formula, method, remark, H atom height h relative to the outer atomic plane of the sheet at charge -2 [Å], "q_Bader(H), charge state -2 [e]"
vacancy of In beside an adatom of H in free-standing monolayer InSe, HSE06, "such sites, shapes and spins missed their lab check", 0.99, -0.08